Simulation summary

* amorphous InGaZnO₄ generated with a cooling rate of 270 K/ps, Ga atom (neighbours O at 1.82, 1.82, 1.84 and 1.91 Å; nearest metal Zn at 2.99 Å; 4.48 Å from the defect) at an O vacancy (charge +1; the missing O was bonded to 1 In and 3 Zn; nearest metals In at 1.8 Å, Zn at 2.2 Å, Zn at 2.4 Å, Zn at 2.5 Å and Ga at 3.5 Å): r2SCAN meta-GGA (remark: a learned potential made the glass; it may ionize in a larger cell; this form is never the stable one in HSE06) local s spin magnetization inside the PAW sphere 0.006 electrons, p spin population ρp inside the atom's PAW sphere 0.005 electrons, on-site d spin population (PAW sphere) 0.001 electrons